{"compound": "α-cristobalite SiO2(101) surface with 4.9 single silanol groups/nm²", "system": "reaction OH* + phenol → OPh* + H2O (surface group's replacement), in-plane supercell area of 1.63 nm²", "method": "transition-state theory on rev-vdW-DF2//r2SCAN+rVV10", "remark": "not checked against measurements", "decadic logarithm of the rate of passage over the barrier (s⁻¹ per empty site) starting from gas at 1 Torr and 100 °C": -7.1, "decadic logarithm of the rate of passage over the barrier (s⁻¹ per empty site) starting from gas at 1 Torr and 200 °C": -5.6, "decadic logarithm of the rate of passage over the barrier (s⁻¹ per empty site) starting from gas at 1 Torr and 300 °C": -4.6, "decadic logarithm of the rate of passage over the barrier (s⁻¹ per empty site) starting from gas at 1 Torr and 400 °C": -3.9, "decadic logarithm of the unimolecular rate constant (s⁻¹) for reaction of the adsorbed complex at 100 °C": -5.7, "decadic logarithm of the unimolecular rate constant (s⁻¹) for reaction of the adsorbed complex at 200 °C": -2.0}
{"compound": "Ge(100)-(2×1), with one Br on each dimer atom", "system": "etch step (*Ge)2(*GeBr)GeBr + H2O(g) → (*Ge)2(*GeBr)Ge(OH) + HBr(g) (H2O replacing Br), 1.28 nm² cell", "method": "transition-state theory on HSE06-D3(BJ)//r2SCAN+rVV10", "remark": "r2SCAN+rVV10 missed its lab check on barriers", "log base 10 of the number of barrier crossings per second per open site from the gas at 25 °C and 1 Torr": -10.2, "log base 10 of the number of barrier crossings per second per open site from the gas at 250 °C and 1 Torr": -5.0, "log base 10 of the number of barrier crossings per second per open site from the gas at 600 °C and 1 Torr": -2.1, "decadic logarithm of the barrier-crossing rate constant in s⁻¹ from the adsorbed state at 25 °C": -6.5, "decadic logarithm of the barrier-crossing rate constant in s⁻¹ from the adsorbed state at 250 °C": 1.5, "decadic logarithm of the barrier-crossing rate constant in s⁻¹ from the adsorbed state at 600 °C": 5.7}